Computed values

Task: estimate the DFT (PBE) result for a free-standing 2D crystal of Mn2SeTe.
Answer: density of states within about 0.2 eV of the Fermi level 0.553 states/eV per atom, spin polarisation near the Fermi level 42.57 % and largest spin moment on one atom 1.507 μB

Task: estimate the SCAN result for cubic vanadium carbide ((001) biaxial strain, ε = +1%).
Answer: density of states within about 0.2 eV of the Fermi level 0.551 states/eV per atom, mean Fermi velocity 4.818 10⁵ m/s, energy relative to the unstrained cell 4.628 meV/atom and mean in-plane stress, positive in tension 8.101 GPa